DFT results

According to hybrid DFT (HSE06), Y on Mo's site in 3R-MoS2 in R3m has a shortest Y–S bond length, q = -1 of 2.59 angstrom, a displacement of Y from the lattice site in charge state -1 of 0.01 angstrom, a shortest Y–S bond length, q = -3 of 2.59 angstrom and a displacement of Y from the lattice site in charge state -3 of 0.02 angstrom.